{"formula": "Ru-Al compound RuAl", "sg": "No. 221", "case": "substitutional Mn-Mn pair on Al sites, CsCl type structure, 108-site supercell, 3.02 Å apart, on lattice sites 2.98 Å apart, sharing 4 host neighbours, parallel moments", "xc": "RPBE on rescaled r2SCAN geometries", "remark": "not checked against measurements; the lone Mn would take another site where the host is poor in Ru", "binding energy of the complex (positive if association is favoured) [eV]": -0.095}
{"formula": "Si3N4(10-10) (β), bare then modified, 2 N ⟶ 3 O at 3.0 nm⁻²", "case": "recoil ejection of SiO3 from the surface, kick along the outward normal to the group SiO3 as a whole with ligands that it shared with its neighbours, which has 1 Si-N and 3 O-Si bonds to the surface and whose Si lies 1.04 Å below the highest atom, 1.32 nm² cell at 0 K, one trajectory after a recoil of 27.13 eV", "xc": "r2SCAN molecular dynamics", "force pulling the SiO3 fragment back toward the surface at 6.58 fs [eV/Å]": 11.51, "force pulling the SiO3 fragment back toward the surface at 13.52 fs [eV/Å]": 11.03, "force pulling the SiO3 fragment back toward the surface at 22.25 fs [eV/Å]": 7.33, "force pulling the SiO3 fragment back toward the surface at 31.61 fs [eV/Å]": 4.53, "force pulling the SiO3 fragment back toward the surface at 42.15 fs [eV/Å]": 2.31, "force pulling the SiO3 fragment back toward the surface at 52.75 fs [eV/Å]": 2.36}